- SrCaAuBi (F-43m): r2SCAN+rVV10 hydrostatic pressure coefficient of the energy gap -32.2 meV/GPa, computed bandgap volume deformation potential α_V 1.43 eV, computed derivative of the smallest direct gap with respect to ln V -0.56 eV, bulk modulus of elasticity 44.4 GPa
- monoclinic ordered Ga₀.₁₂₅Al₀.₈₇₅N (Cm, No. 8): r²SCAN hydrostatic pressure coefficient of the energy gap 40.7 meV/GPa, computed bandgap volume deformation potential α_V -8.51 eV, bulk modulus of elasticity 209 GPa
- CuZn3O(PO4)2 (C2/m): r²SCAN hydrostatic pressure coefficient of the energy gap 6.1 meV/GPa, computed bandgap volume deformation potential α_V -0.84 eV, computed derivative of the smallest direct gap with respect to ln V -0.76 eV, d ln M/d ln V -0.07, bulk modulus of elasticity 138 GPa
- Sc2TeSe2 (Immm): r2SCAN+rVV10 hydrostatic pressure coefficient of the energy gap -98.9 meV/GPa, computed bandgap volume deformation potential α_V 4.56 eV, computed derivative of the smallest direct gap with respect to ln V 1.51 eV, bulk modulus of elasticity 46.1 GPa